Simulation summary

TaI₂Br₂ (Immm)
functional: r2SCAN+rVV10
NN Ta–Br separation: 2.47 angstrom
NN Ta–I separation: 2.75 angstrom

zinc-blende MgS
functional: r2SCAN shifted to the HSE06 gap
photon energy hν at the 10 per micron onset of direct absorption: 5.48 eV
α_dir(589 nm): 0.00 per μm
photovoltaic efficiency limit of a 0.5 μm film from direct optical transitions: 0.0 %